First-principles data

We ran ωB97M-V//ωB97X-D3(BJ) on the gas-phase dissociation GaMePh⁻ → GaMe + Ph⁻ (remark: not checked against measurements) and found that its dissociation energy at 0 K is 1.98 eV.

When the gas-phase dissociation SbHBr⁺ → SbBr + H⁺ is calculated with ωB97M-V//ωB97X-D3(BJ) (remark: not checked against measurements), the dissociation energy at 0 K is 7.62 eV.